Calculations on a Zn atom (bonded to 4 O; 3.32 Å from the defect) at an O vacancy (charge +2; the missing O was bonded to 3 In and 1 Zn; nearest metals In at 2.3 Å, In at 2.3 Å, In at 2.4 Å, Zn at 2.8 Å and Zn at 3.3 Å) in amorphous oxide with a metal composition of In:Ga:Zn = 2:1:3 with r2SCAN (remark: such values missed their lab check; a learned potential made the glass) yield a quadrupole coupling C_Q of ⁶⁷Zn of 28.9 MHz and a field-gradient asymmetry η of 0.81.

With optB86b-vdW on r2SCAN geometries, we obtain for molybdenum diffusing by the vacancy mechanism in niobium boride (NbB₂) (No. 191) (on the Nb sublattice, in a pair with one Nb vacancy) (remark: not checked against measurements; activation energies built on it missed their lab check) a migration barrier (within the (001) plane) of 5.56 eV, a upper bound on the migration barrier (in all three dimensions) of 8.25 eV and a top of the highest hop in which the guest moves (above the lowest guest-vacancy pair) of 5.09 eV.